| compound | space group | case | theory | calculated energy gap [eV] | experiment |
|---|---|---|---|---|---|
| delta′-NbN | P63/mmc, hexagonal | - | HISS+SOC | 0.00 | NbN (phase not stated): band gap 0 eV (a metal, no gap) |
| PdPt4 | C2/m | at 4 GPa | vdW-DF-cx | 0.00 | - |
| Zr2PdMn3Al2 | P3m1, trigonal | biaxial ε∥ = -0.8%, (10-10) plane | HSE06 | 0.00 | - |
| PbBPO5 | P3121, trigonal | biaxial ε∥ = -1.2%, (10-10) plane | HSE06 | 6.09 | - |
| TiTaO4 | I-4m2, tetragonal | biaxial ε∥ = +1.6%, (001) plane | GGA-PBEsol | 0.00 | - |
| Ca3MgZn2N2As2 | Pm, monoclinic | in the unit cell of Ca3CdZn2N2As2 | BLYP | 0.55 | - |
| BaAu3Ni2 | P6/mmm, hexagonal | - | r²SCAN | 0.00 | - |
| C10H5Cl2NO2 | P-1, triclinic | - | GW (G0W0 from r2SCAN) | 5.16 | - |